Simulation summary

reaction Rh(hfac)(CO)2* + O* → Rh(CF3C(O)CC(CF3)O)(CO)2* + OH* on Rh(100), hfac: hexafluoroacetylacetonate | harmonic transition-state theory on r²SCAN+rVV10//rev-vdW-DF2 (remark: the same calculation in rev-vdW-DF2 missed its lab check on barriers; the barrier may be too low, as DFT didn't follow the whole path) | log₁₀(k1/s⁻¹), forward step, per site with θ = 1 for each adsorbed reactant, T = 200 °C: 0.2 | log₁₀(k1/s⁻¹), forward step, per site with θ = 1 for each adsorbed reactant, T = 300 °C: 2.4 | log₁₀(k1/s⁻¹), forward step, per site with θ = 1 for each adsorbed reactant, T = 400 °C: 3.9 | log10 of the backward rate constant in site⁻¹ s⁻¹ at 300 °C and unit coverages: 4.4
gaseous cyclo[C(CH2CH3)(SiCl3)CHCHCHCH], 10 Pa in 100 Pa of N2 | unimolecular rate theory on PBE0-D3(BJ) (remark: the same calculation in ωB97M-V missed its lab check on main-group rates; faster routes may be missing) | upper bound on the total one-step unimolecular decomposition rate constant, as log10(k/s⁻¹), at 400 °C: -0.9
PtSi (space group Pnma), free-standing 1.35 nm diameter [010] nanowire, 34 atoms per repeat, as Pt17Si17, 300 K, current along the wire | RPBE on rescaled r²SCAN geometries (remark: not checked against measurements) | ballistic electrical conductance for a chemical potential shift of -0.2 eV: 8.39 G₀ | ballistic electrical conductance for a chemical potential shift of -0.1 eV: 9.57 G₀ | ballistic electrical conductance for a chemical potential shift of +0.1 eV: 8.06 G₀ | ballistic electrical conductance for a chemical potential shift of +0.2 eV: 7.42 G₀
amorphous In-Ga-Zn oxide (In:Ga:Zn = 1:3:6), Zn atom (bonded to 6 O at 2.08 to 2.46 Å), defect-free, quenched sample 6 | r²SCAN with semicore states (remark: such values missed their lab check; a learned potential made the glass) | ⁶⁷Zn quadrupole coupling C_Q (eQV_zz/h): -14.1 MHz